Computed values

formula  space group  case  functional  remark  substitution energy E_sub [eV]
InAlP2  P1  Pb substituting for Al (site 4 of 4), 1 in 8  PBE+D3(BJ)  doubtful: it includes the strain energy of another functional's geometry  2.49